* Ca1 O2 Zn1 (space group #141): r2SCAN meta-GGA (remark: doubtful) harmonic mean of the directional hole effective masses 1.169 m0
* Ca1 Cd1 Se5 Zn3 (space group #44): DFT (PBEsol) harmonic mean of the directional hole effective masses 0.715 m0
* Cd1 S3 Se1 Zn3 (space group #160): SOGGA harmonic mean of the directional hole effective masses 0.305 m0
* Al8 As1 P7 (space group #156): rMS-RPBEl harmonic mean of the directional hole effective masses 0.436 m0
* LiAgS (space group F-43m): r2SCAN meta-GGA harmonic mean of the directional hole effective masses 0.393 m0
* lithium azide (space group #166): WC (remark: doubtful) harmonic mean of the directional hole effective masses 2.005 m0
* Li2 Na1 Sb1 (space group #160): SG4 (remark: doubtful) harmonic mean of the directional hole effective masses 0.243 m0
* Ba2 Ca1 Sr1 Te4 (space group #65): PBEsol+D3(BJ) harmonic mean of the directional hole effective masses 0.308 m0, Γ-point frequency of the computational cell's topmost phonon branch 172.0 cm⁻¹, excess enthalpy over a mechanical mixture of Cmmm Ba3CaTe4 and Cmmm Sr3CaTe4 30.34 meV per atom